Computed values

[r2SCAN+rVV10] K3Au3As2 (potassium gold arsenide) (space group #166), 300 K: lattice thermal conductivity along the a axis = 0.64 W/(m K), κL,b = 0.64 W/(m K), c-axis lattice thermal conductivity = 0.62 W/(m K)
[r2SCAN meta-GGA] TiAl3-type TaPd3, 600 K (remark: metallic, and in good metals electrons carry most of the heat; by r2SCAN, their part is 74 W/(m K) at 300 K; the lattice part leaves out scattering by electrons, so may be too high): lattice thermal conductivity along the a axis = 5.2 W/(m K), κL,b = 5.2 W/(m K), c-axis lattice thermal conductivity = 4.5 W/(m K)
[r2SCAN meta-GGA] CaLaAl3O7 (calcium lanthanum aluminum oxide) (space group #35), 300 K: lattice thermal conductivity = 2.2 W/(m K), lattice thermal conductivity without isotope scattering = 2.2 W/(m K), lattice thermal conductivity at a grain size of 100 nm = 1.9 W/(m K), lattice thermal diffusivity αL = 0.96 mm²/s, ρc_v = 2.25 MJ/(m³ K), heat-capacity-weighted phonon–phonon linewidth in per cent of frequency = 4.4
[r2SCAN meta-GGA] IrWO6 (iridium tungsten oxide) (space group #14), 300 K (remark: metallic, and in good metals electrons carry most of the heat; the lattice part leaves out scattering by electrons, so may be too high): lattice thermal conductivity along the a axis = 13 W/(m K), κL,b = 14 W/(m K), c-axis lattice thermal conductivity = 15 W/(m K)
[r2SCAN meta-GGA] β-LaSc3(BO3)4, 600 K: lattice thermal conductivity along the a axis = 2.0 W/(m K), κL,b = 2.0 W/(m K), c-axis lattice thermal conductivity = 1.6 W/(m K)
[r2SCAN meta-GGA] CaZnGe2N4 (space group #82), 600 K: lattice thermal conductivity = 5.8 W/(m K), lattice thermal conductivity without isotope scattering = 5.9 W/(m K), lattice thermal conductivity at a grain size of 100 nm = 4.1 W/(m K), lattice thermal diffusivity αL = 1.9 mm²/s, ρc_v = 3.04 MJ/(m³ K), heat-capacity-weighted phonon–phonon linewidth in per cent of frequency = 3.3
[r2SCAN meta-GGA] Li2Si2O5 (space group #60), 300 K: lattice thermal conductivity along the a axis = 8.0 W/(m K), κL,b = 10 W/(m K), c-axis lattice thermal conductivity = 7.1 W/(m K)
[r2SCAN meta-GGA] M'-ErTaO4, 300 K: lattice thermal conductivity along the a axis = 7.4 W/(m K), κL,b = 4.4 W/(m K), c-axis lattice thermal conductivity = 7.4 W/(m K)